DFT results

- CoSi2/CdSe (10-10) interface: r2SCAN with HSE06 band edges (remark: this method failed a lab check: a barrier's change between two contacts on one III–V crystal; this method failed a lab check: a barrier's change between two nitrides or other such compounds on Si or Ge) barrier height Φ_Bn -0.00481 eV, barrier height Φ_Bp 1.42 eV
- rhombohedral CaCN2 (01-12) on top of orthorhombic Ag2BaSnS4 (100): r2SCAN+rVV10 ideal work of separation 0.337 J/m², minimum atom–atom distance between film and substrate 2.80 angstrom, interface dipole -0.415 eV
- Al2 S6 Zn3 (R3): r²SCAN E_f -1.10 eV per atom
- rhombohedral RbTmO2 (0001) on top of tetragonal CuInSe2 (101): r2SCAN+rVV10 ideal work of separation 0.364 J/m², minimum atom–atom distance between film and substrate 3.51 angstrom, interface dipole -3.63 eV
- Co (0001) coating on YOF (0001) (rhombohedral oxyfluoride structure): r2SCAN+rVV10 with HSE06 band edges barrier height Φ_Bn 3.08 eV
- tetragonal Sn (100) on top of rhombohedral Bi4Se3 (0001), coincidence cell 2: r2SCAN+rVV10 ideal work of separation 0.555 J/m², minimum atom–atom distance between film and substrate 3.29 angstrom, contact potential difference -0.330 eV
- amorphous SiO2/HfO2 with an oxide layer of 75% Be and 25% Na: r²SCAN (remark: a learned potential made the glass) gate threshold voltage shift -0.385 V, thickness increment Δt 1.22 angstrom, E_form per cation w.r.t. crystalline oxide -0.017 eV
- tetragonal Ga2AsP (100) [zincblende (110)] grown on tetragonal SnF4 (001): r2SCAN+rVV10 with HSE06 band edges valence-band edge of Ga2AsP above that of SnF4 5.43 eV, conduction-band edge of Ga2AsP above that of SnF4 1.64 eV